{"formula": "Ru atom inserted into amorphous HfAl2O5", "case": "charge state 0, averaged over the lowest-energy site in each cell", "xc": "HSE06 on r2SCAN geometries", "remark": "not checked against measurements; a learned potential made the glass; the glass settled further in some cells", "solution energy (against a free Ru atom) [eV]": -2.00}
{"formula": "single Be atom inserted into an amorphous SiCN:H network with 39 at.% H", "case": "defect charge +1, EF at mid-gap, mean over cells (lowest-energy site in each)", "xc": "r2SCAN+rVV10 on r2SCAN geometries", "remark": "not checked against measurements; the glass is a bond-switching model; charge or spin leaves the guest in some cells", "solution energy (against bulk Be) [eV]": 1.26, "solution energy (against a free Be atom) [eV]": -2.62}
{"formula": "fluorosilicate glass (SiOF) with 7% F (modelled as Si36F8O68)", "case": "one HCl molecule, at one cell's lowest site, centred 3.05 Å from the nearest atom of the undisturbed glass, closest contact H to O 2.02 Å", "xc": "r2SCAN on r2SCAN+rVV10 geometries", "remark": "not checked against measurements; the glass is a bond-switching model", "solution energy (from the free gas, negative if bound) [eV]": -0.16}
{"formula": "NiAl", "sg": "Pm-3m", "case": "bound C–vacancy pair, with the vacancy on the Ni site,, C coordinated by 1 Ni and 4 Al, vacancy formation energy included, C from CH4 releasing H2, removed Ni referenced to elemental Ni", "xc": "PBEsol on rescaled r2SCAN geometries", "remark": "not checked against measurements", "solution energy (without zero-point energy) [eV]": 5.06, "solution energy (with zero-point energy from r2SCAN) [eV]": 4.51}
{"formula": "Li atom inserted into amorphous ZrSiO4", "case": "defect charge +1, EF at mid-gap, mean over cells (lowest-energy site in each)", "xc": "PBEsol on r2SCAN geometries", "remark": "not checked against measurements; a learned potential made the glass", "solution energy (against bulk Li) [eV]": -2.86, "solution energy (against a free Li atom) [eV]": -4.53}
{"formula": "Na atom inserted into amorphous TiN", "case": "initial guess: largest voids, structure relaxed, mean across sites", "xc": "DFT (r2SCAN)", "remark": "not checked against measurements; a learned potential made the glass; the glass settled further at some sites", "solution energy (against bulk Na) [eV]": 0.95}
{"formula": "Ge atom inserted into amorphous SiO2", "case": "defect charge +3, EF at mid-gap, mean over cells (lowest-energy site in each)", "xc": "DFT (r2SCAN)", "remark": "not checked against measurements; a learned potential made the glass; charge or spin leaves the guest in some cells", "solution energy (against bulk Ge) [eV]": 8.47, "solution energy (against a free Ge atom) [eV]": 4.59}
{"formula": "non-crystalline ZrO2", "case": "one Kr atom, most stable site in a single supercell, center 1.62 Å from the nearest unperturbed host atom, shortest guest–host distance d(Kr–O) = 2.70 Å", "xc": "PBE0-D3(BJ) on r2SCAN+rVV10 geometries", "remark": "not checked against measurements; a learned potential made the glass; bonds of the glass change", "solution energy (from the free gas, negative if bound) [eV]": 2.47}